DFT results

Crystal, Symmetry, Theory, Real part of the dielectric constant at a wavelength of 633 nm, ε_2 at 633 nm
Sc3Ir2Ga, P4/mmm, r2SCAN, -4.7, 19
MgPt3B, C2, r2SCAN, -1.1, 24
PtAg6Au5, C2/m, r2SCAN, -10, 7.6
Y6AgAl5, Cmmm, r2SCAN, -0.94, 27
ScHf3, P63/mmc, r2SCAN, 6.3, 20
Pt5GeAs, P4/mmm, r2SCAN, 8.4, 41
TiMo5, C2/m, r2SCAN, -1.1, 28
La3Ga4Si4, C2/m, r2SCAN, -2.1, 20
Sr2Pd5Ga5, Pmmm, r2SCAN, -8.5, 10
FeB-type NdPt, -, r2SCAN, 5.7, 13
CeCoIn5, P4/mmm, r2SCAN, -1.8, 29
Zr2ZnGa2, Fdd2, r2SCAN, 2.4, 17
Cu3Ag, Pmmm, r2SCAN, -11, 6.3
La2RhAu3Ge4, P-4m2, r2SCAN, -0.78, 17
Pd2Pt9Zn, P4/mmm, r2SCAN, -23, 24
SrMg2Pt3, P6/mmm, r2SCAN, -9.3, 16
Co6Ge2P, P-62m, r2SCAN, -1.7, 25
PrMn2Si2, I4/mmm, r2SCAN, 13, 16
CaPdPb, Pnma, r2SCAN, -2.0, 11
La2AgC, Cmcm, r2SCAN, 3.0, 22
La3Ni2P2N3, I4/mmm, r2SCAN, 9.6, 9.9
Ca2Ir3PdGa4, P-4m2, r2SCAN, -6.6, 23
LaRh6Sb4, P-6m2, r2SCAN, 6.8, 22
CaPt, P63/mmc, r2SCAN, 0.05, 5.1
MgRu4Sn6, I-42m, r2SCAN, 11, 12
Pd3SnTe, Pmc21, r2SCAN, -8.2, 19
Nb2Si, I4/mcm, r2SCAN, 4.5, 27
LaPdBi2, I4/mmm, r²SCAN+rVV10, -1.7, 16
V2MoO6, P42/mnm, r²SCAN+U, 3.4, 2.3
SrPdPtAl5, Imm2, r2SCAN, -3.4, 16
Mg2PdGa, P21/m, r2SCAN, -13, 14
YRu2Ga2B, P4/mmm, r2SCAN, 4.1, 14